{"compound": "trigonal Ti6Bi2N (0001) surface", "space_group": "No. 164", "system": "14.4 Å slab", "method": "HISS", "electronic DOS in a window of about ±0.2 eV centered on the Fermi energy [states/eV per atom]": 0.699}